Simulation summary

Compound, Space group, System, Functional, Remark, Result, experiment
D03 Fe3Al, -, -, DFT (PBEsol), -, density of states within about 0.4 eV of the Fermi level 1.044 states/eV per atom; spin polarisation near the Fermi level -20.44 %; largest spin moment on one atom 2.329 μB, "ordered moment = 2.14 μB (D03, for Fe, the other Fe site, not Fe1)"
tetragonal IrCuAl2, "P4/mmm, #123", "substitutional Zn impurity at the Al site (ZnAl), Zn doping level: 25%", DFT (PBEsol), -, density of states within about 0.4 eV of the Fermi level 0.280 states/eV per atom, -
orthorhombic ordered PtPdGe0.5Si0.5, "Pmmm, #47", -, r2SCAN+rVV10, -, density of states within about 0.4 eV of the Fermi level 0.310 states/eV per atom, -
pyrite-type SiP2, -, -, DFT (PBEsol), -, density of states within about 0.4 eV of the Fermi level 0.136 states/eV per atom, -
HfZr, R-3m, "Sc substituting for Hf, 25% Sc", DFT (PBE), -, density of states within about 0.4 eV of the Fermi level 1.510 states/eV per atom, -
orthorhombic OsB2, Pmmn, -, LAK, -, density of states within about 0.4 eV of the Fermi level 0.194 states/eV per atom, -
Pt, -, "neutral Pt vacancy (VPt), 27-site supercell", AM05, -, density of states within about 0.4 eV of the Fermi level 1.485 states/eV per atom, -
trigonal Ba2CaTa3O9, "P-3m1, #164", -, DFT (PBEsol), -, density of states within about 0.4 eV of the Fermi level 0.228 states/eV per atom; energy of mixing from BaTaO3 and CaTaO3 in the Pm-3m structure 4.939 meV/atom, -
HfTiTe4, P-3m1, "neutral O interstitial, 24-atom cell", LDA+U, -, density of states within about 0.4 eV of the Fermi level 0.344 states/eV per atom, -
orthorhombic MnPd2, "Pnma, #62", "substitutional Ti impurity at the Mn site (TiMn), 1 out of 8", DFT (PBEsol), -, density of states within about 0.4 eV of the Fermi level 0.530 states/eV per atom; spin polarisation near the Fermi level -2.30 %; net spin moment of the cell 4.214 μB; largest spin moment on one atom 3.775 μB, -
δ-MoN, "P63mc, #186", "neutral C at an interstitial site (C_{i}), 32-site supercell", DFT (PBE), -, density of states within about 0.4 eV of the Fermi level 0.419 states/eV per atom, -
monoclinic Co3Ni2Si10, "C2/m, #12", "substitutional Zn impurity at the Si site (ZnSi) (site 5 of 5), 1 out of 30", r2SCAN meta-GGA, -, density of states within about 0.4 eV of the Fermi level 0.229 states/eV per atom, -
rhombohedral InBP2, "R3m, #160", "neutral In vacancy (VIn), 28-site supercell", DFT (PBEsol), -, density of states within about 0.4 eV of the Fermi level 0.173 states/eV per atom, -
trigonal Si2CGe, "P3m1, #156", "substitutional B impurity at the C site (BC) (site 2 of 2), 1 out of 8", r2SCAN meta-GGA, -, density of states within about 0.4 eV of the Fermi level 0.088 states/eV per atom, -
tetragonal ordered Hf0.5Ti0.5N, "P4/mmm, #123", "substitutional Sc impurity at the Ti site (ScTi), 1 out of 8", DFT (PBEsol), -, density of states within about 0.4 eV of the Fermi level 0.366 states/eV per atom, -
orthorhombic Ta2NbGe6, "C222, #21", -, PBE+rVV10L, -, density of states within about 0.4 eV of the Fermi level 0.346 states/eV per atom, -
monoclinic InPdAu3Sn3, "Pm, #6", -, r2SCAN meta-GGA, -, density of states within about 0.4 eV of the Fermi level 0.359 states/eV per atom, -
trigonal Co2NiSi6, "P-3m1, #164", "neutral Co on the Ni site (CoNi), 36-site supercell", DFT (PBEsol), doubtful, density of states within about 0.4 eV of the Fermi level 0.252 states/eV per atom, -
trigonal MgGeNSb, "P3m1, #156", "neutral Ge interstitial (Ge_{i}), 36-site supercell", DFT (PBE), -, density of states within about 0.4 eV of the Fermi level 0.126 states/eV per atom, -
hexagonal GdPt2Sn, "P63/mmc, #194", -, DFT (PBEsol), -, density of states within about 0.4 eV of the Fermi level 0.467 states/eV per atom; spin polarisation near the Fermi level -9.37 %; largest spin moment on one atom 6.813 μB, -
Au2Na, Fd-3m, "neutral Na vacancy, 24-atom cell", r2SCAN+D3(BJ), -, density of states within about 0.4 eV of the Fermi level 0.248 states/eV per atom, -
cubic ScN, "Fm-3m, #225", "neutral N interstitial (N_{i}), 32-site supercell", DFT-LDA, doubtful, density of states within about 0.4 eV of the Fermi level 0.143 states/eV per atom, -
orthorhombic Zr, "Cmcm, #63", -, DFT (PBE), -, "density of states within about 0.4 eV of the Fermi level 1.119 states/eV per atom; Drude plasma energy (mean over directions) 3.955 eV; resistivity times mean free path, ρλ (mean over directions) 13.70 10⁻¹⁶ Ω m²", -
PtNiGeSi, Pmn21, "Ag substituting for Pt, 1 in 8", r2SCAN meta-GGA, -, density of states within about 0.4 eV of the Fermi level 0.290 states/eV per atom, -
trigonal TaMnSi, "P31m, #157", -, revPBE, -, density of states within about 0.4 eV of the Fermi level 0.661 states/eV per atom; spin polarisation near the Fermi level 20.64 %; largest spin moment on one atom 0.707 μB, -
WTiSiGe, Pmm2, "neutral Ge-on-W antisite, 32-atom cell", r2SCAN meta-GGA, -, density of states within about 0.4 eV of the Fermi level 0.431 states/eV per atom, -
ullmannite (NiSbS), -, -, r2SCAN meta-GGA, -, density of states within about 0.4 eV of the Fermi level 0.453 states/eV per atom, -
orthorhombic W3ReS8, "Pmm2, #25", -, PBE+D3(BJ), -, density of states within about 0.4 eV of the Fermi level 0.223 states/eV per atom, -
monoclinic ordered Si0.5Sn0.5, "Cm, #8", "neutral Sn vacancy (VSn) (site 2 of 5), 30-site supercell", LAK, -, density of states within about 0.4 eV of the Fermi level 0.214 states/eV per atom, -
Hf4TiCrC2N4, Amm2, -, DFT (PBE), -, density of states within about 0.4 eV of the Fermi level 0.297 states/eV per atom; spin polarisation near the Fermi level 4.71 %; largest spin moment on one atom 2.223 μB, -
hexagonal TaMoS4, "P-6m2, #187", "neutral Mo vacancy (VMo), 24-site supercell", optB88-vdW, doubtful, density of states within about 0.4 eV of the Fermi level 0.688 states/eV per atom, -
(10-10)-oriented hcp Zn surface, "P63/mmc, #194", slab thickness = 13.6 Å, DFT (PBEsol), doubtful, density of states within about 0.4 eV of the Fermi level 0.239 states/eV per atom, -